Computed values

formula  space group  system  functional  energy of substitution [eV]
β-MoB2  -  S_B (site 2 of 2), 1 in 16  PET-MAD-S 1.6 (machine-learned potential)  5.05
V3W5  No. 229  Ti_W (next to 6 V and 2 W), 1 in 20  r2SCAN+SOC  0.31
BeZn3Te4  No. 215  Cd_Zn, 1 in 12  r2SCAN  0.14
Co3Se4O10Cl2  No. 12  Li_Co (site 1 of 2), 1 in 6  r2SCAN  -1.46